Calculated properties

[hybrid DFT (HSE06)] Sc6Ga2N(111) surface (Fm-3m, No. 225), film 10.0 angstroms in thickness: electronic density of states near the Fermi level (within about 0.2 eV) = 0.672 states/eV per atom
[DFT (r2SCAN)] RhIn2(101) surface (I4/mcm, No. 140), film 10.7 angstroms in thickness (remark: doubtful): electronic density of states near the Fermi level (within about 0.2 eV) = 0.392 states/eV per atom
[DFT (r2SCAN)] SrRuP(100) surface (P4/nmm, No. 129), film 10.0 angstroms in thickness: electronic density of states near the Fermi level (within about 0.2 eV) = 0.698 states/eV per atom
[HSE12s] HfNb2Ge, (001) film, about 8 Å thick (on the ordered crystal's own axes), with V for the outermost Nb: electronic density of states near the Fermi level (within about 0.2 eV) = 0.696 states/eV per atom
[DFT (r2SCAN)] VRh (Cmmm, No. 65): electronic density of states near the Fermi level (within about 0.2 eV) = 0.584 states/eV per atom, average band velocity magnitude at EF = 3.161 10⁵ m/s
[r2SCAN+D3(BJ)] Sc2InS (R-3m), (11-20) surface, 7.1 Å film: electronic density of states near the Fermi level (within about 0.2 eV) = 0.666 states/eV per atom
[DFT (PBEsol)] TiTaZnC (R3m), (11-20) surface, 9.2 Å film: electronic density of states near the Fermi level (within about 0.2 eV) = 0.623 states/eV per atom
[r2SCAN+D3(BJ)] Ba2Mg6In(100) surface (C2/m, No. 12), film 10.6 angstroms in thickness (remark: doubtful): electronic density of states near the Fermi level (within about 0.2 eV) = 0.691 states/eV per atom
[DFT (r2SCAN)] Y2GeSb (Cmcm), (001) surface, 6.1 Å film: electronic density of states near the Fermi level (within about 0.2 eV) = 0.551 states/eV per atom
[hybrid DFT (HSE06)] BaNi2Ga2 (I4/mmm), (100) surface, 8.3 Å film: electronic density of states near the Fermi level (within about 0.2 eV) = 0.431 states/eV per atom
[HISS] BaCa2Mg2Sn2 (R-3m), (10-11) surface, 13.0 Å film: electronic density of states near the Fermi level (within about 0.2 eV) = 0.388 states/eV per atom
[hybrid DFT (HSE06)] Ta4VMo, slab cut parallel to the (110) plane, t ≈ 9 Å, outermost V atoms replaced with Ti: electronic density of states near the Fermi level (within about 0.2 eV) = 0.844 states/eV per atom
[DFT (PBEsol)] Pd4As (P-421c, No. 114): electronic density of states near the Fermi level (within about 0.2 eV) = 0.579 states/eV per atom, polycrystalline shear modulus in the Voigt-Reuss-Hill approximation = 39.90 GPa, VRH-averaged elastic modulus E = 111.4 GPa, second-order elastic constant C11 = 243.5 GPa, second-order elastic constant C12 = 146.1 GPa, second-order elastic constant C13 = 156.4 GPa
[hybrid DFT (HSE06)] La2AgAs(001) surface (Cmcm, No. 63), film 8.8 angstroms in thickness: electronic density of states near the Fermi level (within about 0.2 eV) = 0.527 states/eV per atom
[DFT (PBEsol)] Ti4AuZn(110) surface (P4/mmm, No. 123), film 6.4 angstroms in thickness: electronic density of states near the Fermi level (within about 0.2 eV) = 1.711 states/eV per atom
[DFT (PBEsol)] YPtAl(010) surface (Pnma, No. 62), film 4.4 angstroms in thickness: electronic density of states near the Fermi level (within about 0.2 eV) = 0.795 states/eV per atom
[vdW-DF2] Sc2Co2Zn(100) surface (Immm, No. 71), film 7.9 angstroms in thickness: electronic density of states near the Fermi level (within about 0.2 eV) = 0.821 states/eV per atom
[HISS] Sc5MnCu4 (P4/mmm), (110) surface, 4.5 Å film: electronic density of states near the Fermi level (within about 0.2 eV) = 0.557 states/eV per atom, DOS spin polarization near EF = 16.40 %, largest atomic spin magnetic moment = 4.215 μB
[SCAN+rVV10] Hf2CuGe (P21/m, No. 11): electronic density of states near the Fermi level (within about 0.2 eV) = 0.726 states/eV per atom
[DFT (r2SCAN)] hcp Au (P63/mmc), (11-20) surface, 5.7 Å film (remark: doubtful): electronic density of states near the Fermi level (within about 0.2 eV) = 0.462 states/eV per atom
[DFT (PBEsol)] Fe5CoNi4(110) surface (P4/mmm, No. 123), film 7.0 angstroms in thickness: electronic density of states near the Fermi level (within about 0.2 eV) = 1.109 states/eV per atom, DOS spin polarization near EF = -61.49 %, largest atomic spin magnetic moment = 2.969 μB
[MS0] Mg2LaAs2(11-20) surface (P-3m1, No. 164), film 10.9 angstroms in thickness: electronic density of states near the Fermi level (within about 0.2 eV) = 0.374 states/eV per atom
[EV93] PdCuIn4(100) surface (I422, No. 97), film 6.6 angstroms in thickness (remark: doubtful): electronic density of states near the Fermi level (within about 0.2 eV) = 0.444 states/eV per atom
[r2SCAN+SOC] NbW2Mo3(010) surface (Cmmm, No. 65), film 9.5 angstroms in thickness: electronic density of states near the Fermi level (within about 0.2 eV) = 1.310 states/eV per atom